SevenNet-0 (machine-learned potential) predicts that hexagonal Zn<sub>2</sub>WMoN<sub>4</sub> (P-6m2) has a lowest zone-center optical phonon frequency (negative if imaginary) of 69.54 1/cm.
N12 predicts that orthorhombic Ba<sub>2</sub>SO (Pmma) has a calculated E<sub>g</sub>^dir of 1.514 eV.
WC predicts that Cu2SnTe3 (Imm2) (at 2 GPa) has an atomic volume of 27.9 A^3/atom.
Experiment gives ZnSe (F-43m) a band gap of 2.7 eV (p-type). MS2 predicts that rhombohedral zinc(II) selenide (R3m) (+0.5% biaxial strain parallel to (0001)) has a calculated E<sub>g</sub>^dir of 1.604 eV.
mBJ gives triclinic ZnAl<sub>3</sub>AsTe<sub>4</sub> (P1) a hole effective mass m<sub>h</sub>* harmonically averaged over directions of 0.407 m_e.
r2SCAN meta-GGA gives rhombohedral cesium hexafluorotantalate(V) (R-3m) (keeping the RbTaF<sub>6</sub> lattice) an onset energy of strong light absorption (abs. coeff. 10/μm) of 7.182 eV, a reflectivity at 589 nm of 4.877 %, an optical constant n at 589 nm of 1.567, an optical constant k at λ = 589 nm of 0.000, an optical constant n at 193 nm of 1.873 and an optical constant k at λ = 193 nm of 0.000.
DFT (PBEsol) gives tetragonal MgHfRh4Zn2 (P4/mmm) (P4/mmm ordering, 33% unlike pairs) an atomic volume of 14.3 A^3/atom.
SCAN0 gives PbSnMgTe3 (Imm2) (+1% biaxial strain in the (100) plane) a calculated E<sub>g</sub>^dir of 1.805 eV.
PET-OMat-S (machine-learned potential) predicts that trigonal Co<sub>3</sub>Zn<sub>2</sub>Pb (P-3m1) has an atomic volume of 13.5 A^3/atom.
MACE-MPA-0 (machine-learned potential) gives trigonal RhPt<sub>4</sub>Ag<sub>3</sub> (P3m1) (remark: without LO-TO splitting) a top zone-centre optical mode of 161 1/cm.
HSE06 hybrid DFT predicts that tetragonal Rb<sub>2</sub>TaSBr<sub>5</sub> (I4mm) (keeping the Cs<sub>2</sub>TaSBr<sub>5</sub> lattice) has a calculated band gap E<sub>g</sub> of 2.95 eV.
r2SCANh gives orthorhombic Cu<sub>2</sub>TiSe<sub>2</sub>Te (Imm2) (+3% biaxial strain parallel to (001)) a calculated band gap E<sub>g</sub> of 1.03 eV.